Calculated properties

| formula | space group | case | functional | remark | result |
|---|---|---|---|---|---|
| BaSr15 | P4/mmm | V_Sr^0 (site 3 of 7), 32-atom cell, Sr-rich | SG4 | doubtful: it includes the strain energy of another functional's geometry | energy of formation 1.15 eV |
| (101) W3MoCr2 surface | P4/mmm | 8.7 Å film | HSE06 | - | density of electronic states g(E) within roughly 0.2 eV on either side of the Fermi level 0.609 states/eV per atom |
| ZrMnZn2Cu2 | Imm2 | - | PBEsol+DMFT | - | largest lasting magnetic moment of any d shell in the paramagnetic regime 3.121 μB; largest instantaneous d-shell magnetic moment 3.350 μB |
| GaAlBAs3 | Cm | V_As^0 (site 2 of 3), 36-atom cell | OFR2 | - | calculated maximum gap around the Fermi energy 0.362 eV; calculated energy of the lowest unoccupied state relative to the highest occupied state 0.000 eV |
| (110) Ca2Mg3Y surface | P4/mmm | 8.1 Å film | r²SCAN+D3(BJ) | - | surface energy 0.88 J/m^2 |
| Y2CdGe2 | P4/mbm | Au_Cd, 1 in 6 | PBEsol | - | energy of substitution -0.32 eV |
| NbCo2 | Fd-3m | Sc_Nb, 1 in 8 | PBEsol+DMFT | - | largest lasting magnetic moment of any d shell in the paramagnetic regime 0.253 μB; largest instantaneous d-shell magnetic moment 1.758 μB |
| (11-20) SrAuAg surface | P-6m2 | 4.7 Å film | rMS-RPBEl | doubtful: it includes the strain energy of another functional's geometry | surface energy 0.72 J/m^2 |
| Pd6Cu2Ge | P-62m | - | PBEsol | - | volume 13.9 Å3/atom |
| Ti2CrCo | P4/mmm | neutral Co vacancy, 32-atom cell, from the pure elements | r2SCAN | - | energy of formation -0.25 eV |
| Cs2LaLuS4 | P-3m1 | Hf substituting for La, 1 in 4 | DD-r²SCANH | doubtful: the k-mesh, or the interpolation on it, may be too coarse | calculated maximum gap around the Fermi energy 2.748 eV |
| V3Ni | Pm-3n | Pb substituting for Ni, 1 in 8 | PBEsol | - | energy of substitution 2.40 eV |
| Ca2AgGa5 | Cmcm | - | HISS | - | density of electronic states g(E) within roughly 0.4 eV on either side of the Fermi level 0.246 states/eV per atom |
| TiAu2 | I4/mmm | (101) surface, 12.7 Å film | HISS | - | calculated band gap 0.00 eV |
| Ba4PdCuZn2 | P-6m2 | - | r²SCAN+rVV10 | - | density of electronic states g(E) within roughly 0.4 eV on either side of the Fermi level 0.847 states/eV per atom |
| Cr2Rh | Fd-3m | - | r²SCAN+rVV10 | - | density of electronic states g(E) within roughly 0.4 eV on either side of the Fermi level 0.787 states/eV per atom |
| Y2NiGe3 | P6/mmm | Ge_Ni^0, 24-atom cell | HSE06 | - | density of electronic states g(E) within roughly 0.4 eV on either side of the Fermi level 0.281 states/eV per atom |
| SrCaZr2O6 | Pmn21 | - | LDA | doubtful: it includes the strain energy of another functional's geometry | enthalpy of mixing ΔH_mix from the Pnma end members SrZrO3 and CaZrO3 7.544 meV atom⁻¹ |
| InGa5S6 | P3m1 | Cd_In, 1 in 4 | r²SCAN+D3(BJ) | - | net spin magnetization integrated over the cell 1 μB; maximum site-projected spin moment 0.078 μB |
| Hg2NBr | P6_3/mmc | Te_Br (6-fold site), 1 in 8 | LDA | doubtful: the moment doesn't fit the electron count, so bands are partly filled on this k-mesh | net spin magnetization integrated over the cell 0.621 μB; maximum site-projected spin moment 0.232 μB |
| Cu3AsS4 | Pmn21 | Te substituting for S (site 2 of 3), 1 in 16 | PBEsol+D3 | doubtful: it includes the strain energy of another functional's geometry | energy of substitution 1.35 eV |
| HfTi2GeO8 | Cmmm | - | r2SCAN | - | median optical excitation energy 7.012 eV |
| Pd9In2Sb | P4/mmm | - | r2SCAN | - | density of electronic states g(E) within roughly 0.4 eV on either side of the Fermi level 0.564 states/eV per atom |
| ZrTe3 | P2_1/m | 2D form, 3 layers | r²SCAN+D3(BJ) | - | nearest-neighbor distance averaged over all atoms 2.888 Å; geometric thickness (center to center of the outermost atoms) 26.98 Å; average layer spacing d_avg 10.10 Å |